tungsten monocarbide (space group P-6m2), freestanding [10-10]-oriented nanowire, 0.65 nm in diameter,, W8C8 per period, 16 atoms in total / r²SCAN (remark: magnetic here, unlike the bulk, perhaps spuriously; functionals differ widely on its moments) / maximum atomic magnetic moment: 0.18 μB / minimum local magnetic moment (negative if antiparallel to the largest): -0.18 μB / sum of local magnetic moments per 16-atom cell: 0.00 μB
cobalt metal (space group Fm-3m), freestanding [110]-oriented nanowire, 0.61 nm in diameter,, 7 atoms in one repeat length / RPBE on rescaled PBEsol geometries (remark: a lower magnetic state may have been missed) / maximum atomic magnetic moment: 1.86 μB / minimum local magnetic moment (negative if antiparallel to the largest): 1.74 μB / sum of local magnetic moments per 7-atom cell: 12.86 μB
cobalt monoaluminide (space group Pm-3m), freestanding [111]-oriented nanowire, 0.42 nm in diameter,, Al3Co3 per period, 6 atoms in total / r²SCAN on rescaled PBEsol geometries / maximum atomic magnetic moment: 1.53 μB / minimum local magnetic moment (negative if antiparallel to the largest): -0.07 μB / sum of local magnetic moments per 6-atom cell: 4.37 μB
elemental rhodium (space group Fm-3m), cleavage along a (111) plane doped with Mg at Rh sites, Mg areal density 4.0 nm⁻², i.e. 1 per 4 in-plane primitive cells, uncharged cell, interlayer spacing 2.19 Å at the cut / r²SCAN / max. atomic magnetic moment (rigid cleavage, fully separated): 0.39 μB
Os (space group P63/mmc), free-standing 1.78 nm thick (11-20) film, 13 atomic layers / RPBE on rescaled r²SCAN geometries (remark: the relaxation wasn't fully converged; functionals differ widely on its moments) / maximum atomic magnetic moment: 0.18 μB / minimum local magnetic moment (negative if antiparallel to the largest): 0.00 μB / sum of local magnetic moments per 26-atom cell: 0.84 μB
elemental ruthenium (space group P63/mmc), freestanding [10-10]-oriented nanowire, 0.94 nm in diameter,, 24 atoms in one repeat length / PBEsol on rescaled r²SCAN geometries (remark: functionals differ widely on its moments) / maximum atomic magnetic moment: 0.00 μB
tantalum(III) nitride (space group P-6m2), unsupported (11-20) film with a thickness of 0.73 nm, made, 5 ML thick / RPBE on rescaled r²SCAN geometries (remark: functionals differ widely on its moments) / maximum atomic magnetic moment: 0.30 μB / minimum local magnetic moment (negative if antiparallel to the largest): -0.30 μB / sum of local magnetic moments per 10-atom cell: 0.00 μB
ruthenium monoaluminide (space group Pm-3m), unsupported (110) film with a thickness of 1.05 nm, made, 5 ML thick / r²SCAN (remark: magnetic here, unlike the bulk, perhaps spuriously; functionals differ widely on its moments) / maximum atomic magnetic moment: 0.46 μB / minimum local magnetic moment (negative if antiparallel to the largest): -0.01 μB / sum of local magnetic moments per 10-atom cell: 1.17 μB